DFT results

SrLa3Ga4Al2 (Amm2) was studied in r²SCAN, where its weighted surface energy of the Wulff shape equals 0.71 J m⁻², its dominant facet family's share of the equilibrium crystal shape (ECS) area equals 47 %, its degree of flatness of the equilibrium particle shape equals 2.12, its elongation of the Wulff shape equals 1.02, its sphericity (Wulff construction) equals 0.81 and its formation energy of a 5 nm nanoparticle equals -0.461 eV atom⁻¹.
Within r²SCAN, BaHfN2 (P4/nmm) is found to have a weighted surface energy of the Wulff shape of 0.91 J m⁻², a dominant facet family's share of the equilibrium crystal shape (ECS) area of 47 %, a degree of flatness of the equilibrium particle shape of 1.91, an elongation of the Wulff shape of 1, a sphericity (Wulff construction) of 0.83 and a formation energy of a 5 nm nanoparticle of -1.429 eV atom⁻¹.
W7Mo2Ge (P4/nmm) was studied in r²SCAN, where its weighted surface energy of the Wulff shape equals 2.12 J m⁻², its dominant facet family's share of the equilibrium crystal shape (ECS) area equals 55 %, its degree of flatness of the equilibrium particle shape equals 2.53, its elongation of the Wulff shape equals 1, its sphericity (Wulff construction) equals 0.77 and its formation energy of a 5 nm nanoparticle equals 0.311 eV atom⁻¹.
Li3PO4 (P63mc) was studied in r2SCAN+rVV10, where its weighted surface energy of the Wulff shape equals 0.73 J m⁻², its dominant facet family's share of the equilibrium crystal shape (ECS) area equals 59 %, its degree of flatness of the equilibrium particle shape equals 1, its elongation of the Wulff shape equals 1.93, its sphericity (Wulff construction) equals 0.84 and its formation energy of a 5 nm nanoparticle equals -2.540 eV atom⁻¹.
InAlF6 (R-3) was studied in r²SCAN, where its weighted surface energy of the Wulff shape equals 0.94 J m⁻², its dominant facet family's share of the equilibrium crystal shape (ECS) area equals 33 %, its degree of flatness of the equilibrium particle shape equals 1, its elongation of the Wulff shape equals 1.04, its sphericity (Wulff construction) equals 0.95 and its formation energy of a 5 nm nanoparticle equals -3.244 eV atom⁻¹.
Within r²SCAN, YPt2TlP2 (P-3m1) (face: (0 0 1)) is found to have a weighted surface energy of the Wulff shape of 0.50 J m⁻², a dominant facet family's share of the equilibrium crystal shape (ECS) area of 58 %, a degree of flatness of the equilibrium particle shape of 2.98, an elongation of the Wulff shape of 1, a sphericity (Wulff construction) of 0.75 and a formation energy of a 5 nm nanoparticle of -0.775 eV atom⁻¹.
Li2Er4H4S5 (R-3m) was studied in PBEsol, where its weighted surface energy of the Wulff shape equals 0.59 J m⁻², its dominant facet family's share of the equilibrium crystal shape (ECS) area equals 57 %, its degree of flatness of the equilibrium particle shape equals 2.38, its elongation of the Wulff shape equals 1, its sphericity (Wulff construction) equals 0.76 and its formation energy of a 5 nm nanoparticle equals -1.494 eV atom⁻¹.
Ni9Sn2Te2 (I4mm) was studied in r²SCAN, where its weighted surface energy of the Wulff shape equals 0.74 J m⁻², its dominant facet family's share of the equilibrium crystal shape (ECS) area equals 60 %, its degree of flatness of the equilibrium particle shape equals 3.54, its elongation of the Wulff shape equals 1, its sphericity (Wulff construction) equals 0.73 and its formation energy of a 5 nm nanoparticle equals -0.031 eV atom⁻¹.